{"compound": "TiTa(001)", "space_group": "No. 129", "system": "6.4 Å film", "method": "EAM (force field)", "surface energy [J/m2]": 1.2}
{"compound": "ZrPtIn5", "space_group": "No. 123", "system": "substitutional Pd impurity at the Pt site (PdPt), 1 in 4", "method": "r2SCAN+rVV10", "substitution energy [eV]": 0.1}
{"compound": "ZrPd14Sn", "space_group": "P4/mmm", "system": "neutral O interstitial, 32-atom cell", "method": "PBEsol", "density of states within about 0.4 eV of the Fermi level [states/eV per atom]": 0.947}
{"compound": "CdHg6Te7", "space_group": "No. 1", "system": "neutral Cd-on-Hg antisite defect (CdHg) (site 4 of 6), 28-atom cell", "method": "PBEsol", "mean outward shift of the defect site's first shell of neighbours [Å]": -0.005, "largest shift of a host atom [Å]": 0.010}
{"compound": "TaSn2SSe5", "space_group": "No. 156", "system": "neutral S-on-Se antisite defect (SSe) (site 2 of 5), 36-atom cell, from the pure elements", "method": "HSE06+D3(BJ)", "remark": "doubtful: it includes the strain energy of another functional's geometry", "formation energy [eV]": -0.3}
{"compound": "KCuBi2S4", "space_group": "No. 4", "system": "substitutional Ca impurity at the K site (CaK), 1 in 4", "method": "r2SCAN+D3(BJ)-ATM+SOC", "remark": "doubtful: it includes the strain energy of another functional's geometry", "substitution energy [eV]": -1.2}
{"compound": "CaPtP(11-20)", "space_group": "No. 194", "system": "6.0 Å film", "method": "rev-vdW-DF2", "density of states within about 0.2 eV of the Fermi level [states/eV per atom]": 1.035}
{"compound": "Heusler Co2MnGa", "space_group": "No. 225", "system": "substitutional Zn impurity at the Mn site (ZnMn), 1 in 8", "method": "WC", "density of states within about 0.4 eV of the Fermi level [states/eV per atom]": 0.796, "spin polarisation near the Fermi level [%]": 38.25, "largest spin moment on one atom [μB]": 2.707}
{"compound": "MgAg3Ga3", "space_group": "No. 148", "system": "neutral Ag-on-Mg antisite defect (AgMg), 28-atom cell", "method": "r2SCAN", "density of states within about 0.4 eV of the Fermi level [states/eV per atom]": 0.234}
{"compound": "Sr2Rh(311)", "space_group": "No. 225", "system": "10.9 Å film", "method": "optB88-vdW", "remark": "doubtful: it includes the strain energy of another functional's geometry", "surface energy [J/m2]": 0.9}
{"compound": "In2AlNP2(010)", "space_group": "No. 44", "system": "9.8 Å film", "method": "mTASK", "ionization energy [eV]": 4.4}
{"compound": "PtAu3", "space_group": "No. 25", "method": "PBEsol", "density of states within about 0.4 eV of the Fermi level [states/eV per atom]": 0.451}
{"compound": "Mn3Co2(001)", "space_group": "No. 15", "system": "8.7 Å film", "method": "PBEsol+DMFT", "largest lasting moment of a d shell in the paramagnet [μB]": 3.512, "largest instantaneous moment of a d shell [μB]": 3.677}
{"compound": "NiCu2Zn3(10-10)", "space_group": "No. 164", "system": "3.5 Å film", "method": "PBEsol", "work function [eV]": 4.0}
{"compound": "BaLaAgS3", "space_group": "P21/m", "system": "(010) surface, 8.5 Å film", "method": "LDA", "electron affinity [eV]": 3.2}
{"compound": "In5Sn3", "space_group": "P4/mmm", "method": "LDA (VWN)", "density of states within about 0.4 eV of the Fermi level [states/eV per atom]": 0.473}
{"compound": "ZrTiMoPd", "space_group": "F-43m", "system": "(110) surface, 9.1 Å film", "method": "r2SCAN+SOC", "work function [eV]": 4.3}
{"compound": "SrZn2Al6", "space_group": "No. 123", "system": "substitutional Ba impurity at the Sr site (BaSr), 1 in 4", "method": "r2SCAN+SOC", "remark": "doubtful", "density of states within about 0.4 eV of the Fermi level [states/eV per atom]": 0.393}
{"compound": "CoNiZnGe", "space_group": "F-43m", "system": "(110) surface, 4.0 Å film", "method": "PBEsol+DMFT", "largest lasting moment of a d shell in the paramagnet [μB]": 0.807, "largest instantaneous moment of a d shell [μB]": 1.517, "mass enhancement of the quasiparticles": 2.131}
{"compound": "Sb4S3Te3", "space_group": "No. 10", "system": "2D form, 1 layer", "method": "MACE-MPA-0+D3(BJ) (machine-learned potential)", "cleavage energy [J/m2]": 0.4}
{"compound": "AlGeTe3", "space_group": "No. 162", "method": "HSE06+D3", "calculated smallest direct gap [eV]": 1.832, "hole mass (harmonic mean over directions) [m_e]": 0.321}
{"compound": "Mn3Ge", "space_group": "No. 221", "lab value": "Mn3Ge (D0_22, I4/mmm): saturation moment per atom = 0.23 μB (298 K, composition Mn3.4Ge)", "method": "r2SCAN", "net magnetic moment [μB/atom]": 2.3}
{"compound": "ScNi2Sb", "space_group": "P63/mmc", "method": "PBEsol", "bulk modulus [GPa]": 140}
{"compound": "Y2Ni2Cu3", "space_group": "C2/m", "system": "(100) surface, 13.2 Å film", "method": "r2SCAN+rVV10", "calculated band gap [eV]": 0.0}
{"compound": "Al3AsP2", "space_group": "No. 9", "method": "GFN1-xTB (tight binding)", "bulk modulus [GPa]": 69}
{"compound": "CaIn2Ir4Ge4(100)", "space_group": "No. 121", "system": "10.3 Å film", "method": "PBEsol", "density of states within about 0.2 eV of the Fermi level [states/eV per atom]": 0.488}
{"compound": "SrZnSbF", "space_group": "No. 129", "system": "neutral Zn self-interstitial (Zn(i)), 32-atom cell", "method": "r2SCAN", "largest shift of a host atom [Å]": 0.613}
{"compound": "BaPt3", "space_group": "No. 12", "system": "substitutional Hf impurity at the Ba site (HfBa) (20-fold site), 1 in 9", "method": "PBEsol", "density of states within about 0.4 eV of the Fermi level [states/eV per atom]": 0.593}
{"compound": "Ru5Pt4(001)", "space_group": "No. 139", "system": "5.7 Å film", "method": "LDA", "work function [eV]": 5.2}
{"compound": "W2Re2SSe7", "space_group": "P1", "system": "neutral F interstitial, 24-atom cell, from the pure elements", "method": "rVV10", "formation energy [eV]": -2.1}
{"compound": "PbSn3Te4", "space_group": "Cmmm", "system": "neutral Te-on-Sn antisite (site 2 of 2), 32-atom cell, from the pure elements", "method": "LDA", "remark": "doubtful", "formation energy [eV]": 1.2}
{"compound": "SrMgPtGa2", "space_group": "Imm2", "system": "(100) surface, 4.4 Å film", "method": "HSE03", "calculated band gap [eV]": 0.0}